First-principles data

r2SCAN predicts that a (10$\bar{1}$4) slab of CuMo$_{17}$N$_{36}$ in #160 has a surface energy of 2.06 J/m^2.